Calculated properties

GeTi3O8 in P312, -3% uniaxial strain along [0001] by PET-OMat-S+D3(BJ) (machine-learned potential) → lowest optical phonon at the zone centre (negative if imaginary) -55.87 cm⁻¹
SiSn in Fmmm, No. 69 by GFN1-xTB (tight binding) (remark: doubtful: it relaxed to a cell whose proportions differ from the given one's by over 8%) → lowest optical phonon at the zone centre (negative if imaginary) -41.65 cm⁻¹
Cd2SnGeO6 in R3 by MACE-MPA-0+D3(BJ) (machine-learned potential) → lowest optical phonon at the zone centre (negative if imaginary) 66.77 cm⁻¹
MnPtAl₄ in I4/mmm, No. 139 by SevenNet-0 (machine-learned potential) → lowest optical phonon at the zone centre (negative if imaginary) -90.71 cm⁻¹
Ba₂ZrTiO₆ in Amm2, No. 38, (100)-plane biaxial strain: +1% by PET-MAD-S 1.6+D3(BJ) (machine-learned potential) → lowest optical phonon at the zone centre (negative if imaginary) 89.88 cm⁻¹
NaSnP in P6₃mc, No. 186 by r2SCAN → lowest optical phonon at the zone centre (negative if imaginary) 36.65 cm⁻¹, mean electronic relative permittivity 8.976, long-wavelength refractive index (mean over directions) 2.996
Ti₃Ta₂NbC₆ in P3m1, No. 156 by PET-MAD-S 1.6 (machine-learned potential) → lowest optical phonon at the zone centre (negative if imaginary) 83.17 cm⁻¹
wurtzite InN in P6₃mc, No. 186 by PBE → lowest optical phonon at the zone centre (negative if imaginary) 84.21 cm⁻¹
Sr₂SnTiO₆ in I4/m, No. 87 by PBE → lowest optical phonon at the zone centre (negative if imaginary) -45.32 cm⁻¹
low quartz (SiO₂), (0001)-plane biaxial strain: -2% by PBEsol → lowest optical phonon at the zone centre (negative if imaginary) 128.0 cm⁻¹
ScInAl2N4 in P-42m by PET-OMAD-S+D3(BJ) (machine-learned potential) → lowest optical phonon at the zone centre (negative if imaginary) 172.8 cm⁻¹
SnGeSeTe in R3m, No. 160 by rVV10 → lowest optical phonon at the zone centre (negative if imaginary) 57.85 cm⁻¹
orthorhombic Ca2Si in Pnma by PBEsol → lowest optical phonon at the zone centre (negative if imaginary) 95.39 cm⁻¹
Au₃Ag₄In₅ in Cm, No. 8 by SevenNet-0 (machine-learned potential) → lowest optical phonon at the zone centre (negative if imaginary) 10.03 cm⁻¹
GeSi₅ in P3m1, No. 156, (0001)-plane biaxial strain: +2.25%, cell clamped out of plane by PBEsol → lowest optical phonon at the zone centre (negative if imaginary) 81.48 cm⁻¹
K2NiF4-type Sr₂TiO₄ by PBE → lowest optical phonon at the zone centre (negative if imaginary) 86.24 cm⁻¹